DFT results

With HSE06, we obtain for interstitial Nb in diamond cubic Si in Fd-3m (charge +2, spin 3/2, about Td symmetry, nucleus: Si with 4 Si at 2.36 Å, 9.73 Å from the atom with the most spin, mean of 12 alike) (remark: sensitive to the k-mesh; the isotropic part lacks core polarization) a ²⁹Si isotropic hyperfine coupling constant of -0.70 MHz and a ²⁹Si anisotropic hyperfine parameter b (with A∥ = a + 2b) of -0.11 MHz.